Calculated properties

gallium nitride, Zn–H defect pair (Zn_Ga–H_i), charge 0, C3v symmetry, atom: the defect's H, with 1 N and 1 Zn as neighbours by DFT-r2SCAN → N–H–Zn bond angle 180 °